Computed values

rev-vdW-DF2 run on Ti(CH3NCH2) on the N/Ti-terminated (100) surface of TiN finished: nearest-neighbour Ti_ads–N_surf distance = 1.88 Å, shortest Ti(adsorbate)–Ti(surface) bond length = 2.86 Å, nearest-neighbour N_ads–Ti_surf distance = 2.18 Å, longest titanium-carbon bond length in the adsorbate = 2.51 Å, longest carbon-hydrogen bond length in the adsorbate = 1.16 Å, adsorbate Ti–N bond length = 2.03 Å